Computed values

r2SCAN+rVV10 gives ZnBaAs (C2/m) a threshold photon energy ħω_ib for interband absorption of 0.50 eV, a solar absorptance αs (opaque) of 64 %, a daylight transmittance of a 10 nm film of 39 %, an energy width ΔE of the hyperbolic window of 0.00 eV and a ⟨ε2^inter⟩ (800–2500 nm) of 4.1. r2SCAN+rVV10 predicts that HoInTe2 (R-3m) has a threshold photon energy ħω_ib for interband absorption of 1.68 eV, a solar absorptance αs (opaque) of 64 %, a daylight transmittance of a 10 nm film of 44 %, an energy width ΔE of the hyperbolic window of 0.00 eV and a ⟨ε2^inter⟩ (800–2500 nm) of 0.04. r2SCAN+U predicts that PdCuO₂ (Pmmm) has a threshold photon energy ħω_ib for interband absorption of 0.87 eV, a solar absorptance αs (opaque) of 69 %, a daylight transmittance of a 10 nm film of 49 %, an energy width ΔE of the hyperbolic window of 0.00 eV and a ⟨ε2^inter⟩ (800–2500 nm) of 2.5. r2SCAN+rVV10 predicts that SnHg₂Rb₂I₄ (I4/mmm) has a threshold photon energy ħω_ib for interband absorption of 0.47 eV, a solar absorptance αs (opaque) of 69 %, a daylight transmittance of a 10 nm film of 68 %, an energy width ΔE of the hyperbolic window of 0.70 eV and a ⟨ε2^inter⟩ (800–2500 nm) of 9.8. r2SCAN+rVV10 gives AuTe₂F (Cm) a threshold photon energy ħω_ib for interband absorption of 0.69 eV, a solar absorptance αs (opaque) of 57 %, a daylight transmittance of a 10 nm film of 30 %, an energy width ΔE of the hyperbolic window of 0.00 eV and a ⟨ε2^inter⟩ (800–2500 nm) of 9.0. r2SCAN+rVV10 gives WO₂I₂ (tungsten(VI) dioxydiiodide) (P4/mmm) a threshold photon energy ħω_ib for interband absorption of 0.83 eV, a LSPR quality factor −ε′/ε″ (λ = 633 nm) of 0.20, a solar absorptance αs (opaque) of 59 %, a daylight transmittance of a 10 nm film of 44 %, an energy width ΔE of the hyperbolic window of 0.29 eV and a ⟨ε2^inter⟩ (800–2500 nm) of 5.5. DFT (r2SCAN) predicts that Sn₄Cu₄Zr₃ (I4̄2m) has a threshold photon energy ħω_ib for interband absorption of 0.53 eV, a solar absorptance αs (opaque) of 49 %, a daylight transmittance of a 10 nm film of 27 %, an energy width ΔE of the hyperbolic window of 0.00 eV and a ⟨ε2^inter⟩ (800–2500 nm) of 20. r2SCAN+rVV10 gives Y4GeTe4 (C2/m) a threshold photon energy ħω_ib for interband absorption of 0.70 eV, a solar absorptance αs (opaque) of 64 %, a daylight transmittance of a 10 nm film of 41 %, an energy width ΔE of the hyperbolic window of 0.00 eV and a ⟨ε2^inter⟩ (800–2500 nm) of 4.1. DFT (r2SCAN) predicts that GaCaBaGeN (P2₁/m) has a threshold photon energy ħω_ib for interband absorption of 0.65 eV, a solar absorptance αs (opaque) of 62 %, a daylight transmittance of a 10 nm film of 36 %, an energy width ΔE of the hyperbolic window of 0.00 eV and a ⟨ε2^inter⟩ (800–2500 nm) of 5.7. DFT (r2SCAN) predicts that VCrCoSi (F-43m) has a threshold photon energy ħω_ib for interband absorption of 0.45 eV, a solar absorptance αs (opaque) of 40 %, a daylight transmittance of a 10 nm film of 16 % and a ⟨ε2^inter⟩ (800–2500 nm) of 31. DFT (r2SCAN) predicts that PrP2 (P21/c) has a threshold photon energy ħω_ib for interband absorption of 1.03 eV, a solar absorptance αs (opaque) of 59 %, a daylight transmittance of a 10 nm film of 33 %, an energy width ΔE of the hyperbolic window of 0.00 eV and a ⟨ε2^inter⟩ (800–2500 nm) of 2.8. r2SCAN+rVV10 gives TaTe₂ (tantalum(IV) telluride) (C2/m) a threshold photon energy ħω_ib for interband absorption of 0.37 eV, a solar absorptance αs (opaque) of 59 %, a daylight transmittance of a 10 nm film of 36 %, an energy width ΔE of the hyperbolic window of 0.00 eV and a ⟨ε2^inter⟩ (800–2500 nm) of 13. DFT (r2SCAN) predicts that Fe₂Mn₂V₂GeSi (P4̄m2) has a threshold photon energy ħω_ib for interband absorption of 0.83 eV, a solar absorptance αs (opaque) of 39 %, a daylight transmittance of a 10 nm film of 7 %, an energy width ΔE of the hyperbolic window of 0.00 eV and a ⟨ε2^inter⟩ (800–2500 nm) of 8.2. r2SCAN+rVV10 gives VMoS4 (P-6m2) a threshold photon energy ħω_ib for interband absorption of 0.77 eV, a solar absorptance αs (opaque) of 63 %, a daylight transmittance of a 10 nm film of 34 %, an energy width ΔE of the hyperbolic window of 0.00 eV and a ⟨ε2^inter⟩ (800–2500 nm) of 1.9. DFT (r2SCAN) gives TaCuS₂ (P6₃mc) a threshold photon energy ħω_ib for interband absorption of 1.18 eV, a solar absorptance αs (opaque) of 59 %, a daylight transmittance of a 10 nm film of 30 %, an energy width ΔE of the hyperbolic window of 0.00 eV and a ⟨ε2^inter⟩ (800–2500 nm) of 1.5. DFT (r2SCAN) gives AgSbSe₂ (silver antimony diselenide) (R3̄m) a threshold photon energy ħω_ib for interband absorption of 0.77 eV, a solar absorptance αs (opaque) of 43 %, a daylight transmittance of a 10 nm film of 10 %, an energy width ΔE of the hyperbolic window of 0.00 eV and a ⟨ε2^inter⟩ (800–2500 nm) of 5.8. r2SCAN+rVV10 predicts that YLa₂P₃ (P3̄m1) has a threshold photon energy ħω_ib for interband absorption of 0.34 eV, a solar absorptance αs (opaque) of 65 %, a daylight transmittance of a 10 nm film of 45 %, an energy width ΔE of the hyperbolic window of 0.00 eV and a ⟨ε2^inter⟩ (800–2500 nm) of 9.4. r2SCAN+rVV10 predicts that YLa₄As₅ (I4/m) has a threshold photon energy ħω_ib for interband absorption of 0.31 eV, a solar absorptance αs (opaque) of 64 %, a daylight transmittance of a 10 nm film of 46 %, an energy width ΔE of the hyperbolic window of 0.00 eV and a ⟨ε2^inter⟩ (800–2500 nm) of 9.3. DFT (r2SCAN) gives Pd3PtSe4 (P42/m) a threshold photon energy ħω_ib for interband absorption of 0.42 eV, a solar absorptance αs (opaque) of 53 %, a daylight transmittance of a 10 nm film of 32 %, an energy width ΔE of the hyperbolic window of 0.00 eV and a ⟨ε2^inter⟩ (800–2500 nm) of 15. DFT (r2SCAN) predicts that Ca₂Si (dicalcium silicide) (P6₃/mmc) has a threshold photon energy ħω_ib for interband absorption of 0.51 eV, a solar absorptance αs (opaque) of 55 %, a daylight transmittance of a 10 nm film of 19 %, an energy width ΔE of the hyperbolic window of 0.00 eV and a ⟨ε2^inter⟩ (800–2500 nm) of 4.2. DFT (r2SCAN) gives TiCoRhSi (F-43m) a threshold photon energy ħω_ib for interband absorption of 0.87 eV, a solar absorptance αs (opaque) of 51 %, a daylight transmittance of a 10 nm film of 20 % and a ⟨ε2^inter⟩ (800–2500 nm) of 11. DFT (r2SCAN) gives Ge (I4/mmm) a threshold photon energy ħω_ib for interband absorption of 0.34 eV, a solar absorptance αs (opaque) of 58 %, a daylight transmittance of a 10 nm film of 27 %, an energy width ΔE of the hyperbolic window of 0.00 eV and a ⟨ε2^inter⟩ (800–2500 nm) of 2.3. r2SCAN+rVV10 gives BaPdZrSe3 (P21/m) a threshold photon energy ħω_ib for interband absorption of 0.87 eV, a solar absorptance αs (opaque) of 68 %, a daylight transmittance of a 10 nm film of 45 %, an energy width ΔE of the hyperbolic window of 0.00 eV and a ⟨ε2^inter⟩ (800–2500 nm) of 1.4. r2SCAN+rVV10 predicts that AgTe2S4 (C2/m) has a threshold photon energy ħω_ib for interband absorption of 0.37 eV, a solar absorptance αs (opaque) of 57 %, a daylight transmittance of a 10 nm film of 28 %, an energy width ΔE of the hyperbolic window of 0.00 eV and a ⟨ε2^inter⟩ (800–2500 nm) of 5.2.